| Compound | Case | Method | Remark | ¹¹⁵In quadrupolar coupling constant C_Q [MHz] |
|---|---|---|---|---|
| melt-quenched amorphous InGaZnO₄ (quench rate 270 K/ps) | In atom (bonded to 5 O at 2.08 to 2.21 Å), defect-free, quenched sample 1 | r2SCAN with semicore states | such values missed their lab check, which had only other elements; a learned potential made the glass | 207 |
| amorphous oxide with a metal composition of In:Ga:Zn = 10:1:1 | In atom (bonded to 6 O; to 5 O without the defect; 3.64 Å from the defect) at an O vacancy holding one H (charge -1; as H on metal; the missing O was bonded to 3 In; nearest metals Ga at 1.6 Å, In at 2.1 Å, In at 2.1 Å, In at 2.2 Å and In at 3.9 Å) | LAK on r2SCAN geometries | such values missed their lab check, which had only other elements; a learned potential made the glass; it may ionize in a larger cell; metals trap two of the electrons, and in HSE06 such forms are almost never as stable as charge +1 | -152 |
| amorphous oxide with a metal composition of In:Ga:Zn = 3:1:2 | In atom (bonded to 5 O; to 6 O without the defect; 2.20 Å from the defect) at an O vacancy (charge +2; the missing O was bonded to 3 In; nearest metals In at 2.1 Å, In at 2.2 Å, In at 2.6 Å, In at 2.7 Å and Zn at 3.6 Å) | HSE06 on r2SCAN geometries | such values missed their lab check, which had only other elements; a learned potential made the glass | -345 |
| a-In₂O₃ | In atom (bonded to 5 O at 2.02 to 2.16 Å), defect-free, quenched sample 3 | HSE06 on r2SCAN geometries | such values missed their lab check, which had only other elements; a learned potential made the glass | -94 |